DFT results

OsRuAs4 (P2/m), uniaxial [001] strain of +1.5% / PET-MAD-S 1.6 (machine-learned potential) (remark: without LO-TO splitting) / highest zone-center phonon frequency: 309 cm-1
hcp Ir, pressure: 20 GPa / MEAM (force field) (remark: without LO-TO splitting) / highest zone-center phonon frequency: 303 cm-1